r2SCAN gives tetragonal Co4Ta4Si7 [I4/mmm] a work of adhesion to Ru(0001) by r2SCAN of 4.47 J/m² and a wetting ratio with Ru(0001) by r2SCAN of 0.794.
r2SCAN gives rhombohedral magnesium zirconate [R3c] a work of adhesion to Ru(0001) by r2SCAN of 1.14 J/m².
r2SCAN gives Ca3AlSi3 [Imm2] (partner: Ru(0001), face: (1 0 0)) a work of adhesion to Ru(0001) by r2SCAN of 2.74 J/m², a wetting ratio with Ru(0001) by r2SCAN of 0.486 and an energy of the interface with Ru(0001) by r2SCAN of 1.08 J/m².